| formula | space group | method | V/N [Å3/atom] |
|---|---|---|---|
| PtSTe | P-6m2, #187 | PBE+D3(BJ) | 21 |